Calculated properties

tetragonal La2Sc2Sb2P (space group I4/mmm) / r²SCAN+rVV10 / absorptive part of the interband relative permittivity at 0.5 eV 38 / absorptive part of the interband relative permittivity at 0.75 eV 18 / absorptive part of the interband relative permittivity at 1 eV 12 / absorptive part of the interband relative permittivity at 1.25 eV 12 / absorptive part of the interband relative permittivity at 1.5 eV 9.9 / absorptive part of the interband relative permittivity at 2 eV 8.5